Simulation summary

Compound & Case & Theory & Remark & Onset of the O K-edge absorption (where the cross-section reaches 0.25 Mb) [eV] & Centroid of the O K-edge absorption (over 528 to 548 eV) [eV] & Peak energy of the O K-edge absorption (1st of 4 peaks) [eV] & Peak energy of the O K-edge absorption (2nd of 4 peaks) [eV] & Peak energy of the O K-edge absorption (3rd of 4 peaks) [eV] & Peak energy of the O K-edge absorption (4th of 4 peaks) [eV] \\
\hline
a-InGaZnO4 (cooling rate 270 K/ps) & O atom (neighbours Ga at 1.88 Å (which has 5 O), In at 2.01 Å (5 O), In at 2.09 Å (6 O)), defect-free, quenched sample 8, rearranged to a lower form, 1 eV broadening, energy scale calibrated to ZnO's measured peak & r²SCAN with a full core hole & such values missed their lab check; a learned potential made the glass & 531.22 & 538.77 & 532.4 & 534.8 & 538.7 & 545.3 \\